We ran r2SCAN+rVV10 on anatase TiO2 with 1 Ti replaced by Be plus 1 Be interstitial per 8 f.u. (most stable arrangement identified, P1 cell fully relaxed at 0 GPa) (remark: not checked against measurements) and found that its normalised weight w_O at the valence band edge is 0.95, its normalised weight w_Ti at the valence band edge is 0.05 and its normalised weight w_Ti at the conduction band edge is 0.98.